DFT results

We ran DFT (r2SCAN) on the (101) MnB₄ surface (Pnnm) (remark: on (101), O next to B, H to B and Mn) and found that its r2SCAN final-state (FS) energy of H₂O split into neighbouring adsorbates is -1.49 eV.

When the (130) Ti₃NiN surface (Cmcm) is calculated with DFT (r2SCAN) (remark: on (130), O next to Ti, H to Ni and Ti), the r2SCAN final-state (FS) energy of H₂O split into neighbouring adsorbates is -3.36 eV.

When the (110) Ta₂Mo₃ surface (I4/mmm) is calculated with DFT (r2SCAN) (remark: on (110), next to Mo and Ta), the r2SCAN final-state (FS) energy of H₂O split into neighbouring adsorbates is -2.73 eV.

We ran DFT (r2SCAN) on the (111) τ-boride Ti₃Co₂₀B₆ surface (remark: on the TiB3 side of (111), O next to Ti, H to B and Co) and found that its r2SCAN final-state (FS) energy of H₂O split into neighbouring adsorbates is -1.88 eV.